DFT results

[r²SCAN] Ni₃As₅ (Cmc2₁): elastic shear modulus = 64 GPa, E-modulus = 165 GPa
[r2SCAN+rVV10] KB5C (P4mm): elastic shear modulus = 133 GPa, E-modulus = 312 GPa
[r2SCAN+rVV10] Mg₃NiSbTe₂ (R3m): elastic shear modulus = 32 GPa, E-modulus = 81 GPa
[r²SCAN] PaHfO₄ (P2/c): elastic shear modulus = 77 GPa, E-modulus = 199 GPa
[GGA-PBEsol] Hf₂Zr₂Hg₂C₃ (P3̄m1): elastic shear modulus = 76 GPa, E-modulus = 196 GPa
[GGA-PBEsol] LaScGe₃ (P6₃/mmc): elastic shear modulus = 49 GPa, E-modulus = 122 GPa
[r²SCAN] PdIrO4 (P2/m): elastic shear modulus = 94 GPa, E-modulus = 243 GPa
[r²SCAN] Li₂GaAlO₄ (R3̄m): elastic shear modulus = 100 GPa, E-modulus = 245 GPa
[r²SCAN] Ta₃Ni₄Pt₂ (Immm): elastic shear modulus = 82 GPa, E-modulus = 221 GPa
[r²SCAN] MnFe₃Co₂Si₂ (R3m): elastic shear modulus = 115 GPa, E-modulus = 297 GPa
[r2SCAN+rVV10] Hg₂Zn₅Al₂Se₆S₄ (P4̄m2): elastic shear modulus = 21 GPa, E-modulus = 55 GPa
[r²SCAN] NaSn₂Sb₂ (C2/m): elastic shear modulus = 15 GPa, E-modulus = 39 GPa
[r²SCAN] Hf₃TaMo₄C₈ (P2/m): elastic shear modulus = 203 GPa, E-modulus = 500 GPa
[r²SCAN] SrBiO2I (Cmcm): elastic shear modulus = 23 GPa, E-modulus = 58.2 GPa
[r2SCAN+rVV10] Ba₂PtGeBN (Imm2): elastic shear modulus = 19 GPa, E-modulus = 51 GPa
[r2SCAN+D3] Ca₂ZrSnN₄ (P2/c): elastic shear modulus = 113 GPa, E-modulus = 276 GPa
[r²SCAN] Ca₂Pt (Pnma): elastic shear modulus = 17 GPa, E-modulus = 47 GPa
[r²SCAN] La₃CBi (Cmmm): elastic shear modulus = 28 GPa, E-modulus = 72 GPa
[r²SCAN] Cr₂SbO₆ (P4₂/mnm): elastic shear modulus = 117 GPa, E-modulus = 301 GPa
[r²SCAN] Cs2TaF7 (P1): elastic shear modulus = 6 GPa, E-modulus = 17 GPa
[r²SCAN] MgFe₂Ir₄Al (P4/mmm): elastic shear modulus = 122 GPa, E-modulus = 312 GPa
[r2SCAN+U] CuNi₄O₅ (Pnnm): elastic shear modulus = 94 GPa, E-modulus = 243 GPa
[r²SCAN] Hg₅Zn₃S₈ (I4̄m2): elastic shear modulus = 20 GPa, E-modulus = 54 GPa
[r2SCAN+rVV10] Ta₂WSiTe₆ (Pnma): elastic shear modulus = 28 GPa, E-modulus = 69 GPa
[r2SCAN+rVV10] Ga3Te2Se (Cmcm): elastic shear modulus = 17 GPa, E-modulus = 43 GPa
[r2SCAN+rVV10] Cu₂CdSnTe₂S₂ (Fmm2): elastic shear modulus = 21 GPa, E-modulus = 57 GPa
[r²SCAN] Co₁₀GaB₃ (Fm3̄m): elastic shear modulus = 83 GPa, E-modulus = 222 GPa
[r²SCAN] NpNbC₂ (R3̄m): elastic shear modulus = 140 GPa, E-modulus = 346 GPa
[r2SCAN+rVV10] Al₃SbBr₆ (P6₃): elastic shear modulus = 5 GPa, E-modulus = 14 GPa
[r²SCAN] BiInO₃ (R3c): elastic shear modulus = 32 GPa, E-modulus = 85 GPa
[r²SCAN] V₃Mn₅Si₁₆ (C2/m): elastic shear modulus = 151 GPa, E-modulus = 361 GPa
[r²SCAN] Mg₆SnO₈ (Fm3̄m): elastic shear modulus = 101 GPa, E-modulus = 244 GPa